At the r2SCAN level, Mg4SnSe5 in No. 44 (remark: doubtful) shows a directional harmonic mean hole mass ⟨1/m_h*⟩⁻¹ of 2.475 m₀.
According to GAM, BeHg2Te3 in No. 36 has a directional harmonic mean hole mass ⟨1/m_h*⟩⁻¹ of 0.134 m₀.
At the EV93 level, Li6AsPS2Se6 in No. 8 shows a directional harmonic mean hole mass ⟨1/m_h*⟩⁻¹ of 1.301 m₀.
At the PBEsol level, Pb2Sn2HgS5 in No. 8 (remark: doubtful) shows a directional harmonic mean hole mass ⟨1/m_h*⟩⁻¹ of 0.232 m₀.